First-principles data

tetragonal PtPd$_{2}$Al (space group I4/mcm) by rVV10+SOC (remark: doubtful: it includes the strain energy of another functional's geometry) => formation energy -0.59 eV per atom
Nb4B2SnSb (space group P-6m2) by PBEsol => formation energy -0.50 eV per atom
monoclinic Y$_{3}$ZnCd$_{2}$In$_{6}$ (space group C2/m) by MACE-MPA-0 (machine-learned potential) => formation energy -0.40 eV per atom
monoclinic InBiS$_{2}$ (space group C2/m) by PBEsol => formation energy -0.44 eV per atom
tetragonal Ir$_{2}$CuAl (space group P4mm) by r2SCAN+SOC (remark: doubtful: it includes the strain energy of another functional's geometry) => formation energy -0.24 eV per atom
cubic Mn$_{3}$Pt (space group Pm-3m) by PBEsol => formation energy -0.08 eV per atom
orthorhombic Ti$_{5}$Ir (space group Cmmm) by PET-OMAD-S (machine-learned potential) => formation energy -0.37 eV per atom
tetragonal BaSrCuO$_{2}$Se (space group I4/mmm) by r2SCAN+rVV10 => formation energy -2.08 eV per atom
trigonal CoIn$_{2}$SnBi (space group P3m1) by r2SCAN => formation energy 0.22 eV per atom
tetragonal CaZrPd$_{2}$ (space group P4/mmm) by vdW-DF-cx (remark: doubtful: it includes the strain energy of another functional's geometry) => formation energy -0.67 eV per atom
cubic ScAlRu$_{2}$ (space group Fm-3m) by HSE06 (remark: doubtful: it includes the strain energy of another functional's geometry) => formation energy -0.70 eV per atom
monoclinic RbCdIrI$_{4}$Cl$_{2}$ (space group C2) by BEEF-vdW => formation energy -0.89 eV per atom